First-principles data

SnGeO4(010) (space group Cmmm), film 13.1 angstroms in thickness; DFT-LDA; CBM depth below vacuum: 6.8 eV
yttrium oxychloride, free-standing 2D crystal; DFT (PBEsol); CBM depth below vacuum: 2.3 eV
beta-silver aluminate(010), film 3.4 angstroms in thickness; RPBE; CBM depth below vacuum: 4.3 eV
wurtzite AlSb (space group P63mc), (11-20) surface, 4.4 Å film; HSE06@PBE; CBM depth below vacuum: 3.5 eV; vs measured: AlSb (cubic, F-43m): electron affinity = 3.6 eV
wurtzite CdS (space group P63mc), (11-20) surface, 4.2 Å film; DFT (PBE); CBM depth below vacuum: 3.8 eV; vs measured: CdS (P63mc): electron affinity = 4.5 eV (n-type)
zinc-blende indium antimonide(110), film 7.0 angstroms in thickness; DFT (PBE); CBM depth below vacuum: 4.3 eV; vs measured: electron affinity = 4.59 eV (single crystal, (110) face, photoelectric threshold minus gap)
sodium lanthanum oxide(11-20) (space group R-3m), film 5.4 angstroms in thickness; r2SCAN meta-GGA; CBM depth below vacuum: 1.2 eV
Tl4V2O7 (space group P-3m1), (10-10) surface, 10.5 Å film; DFT (PBE); CBM depth below vacuum: 3.0 eV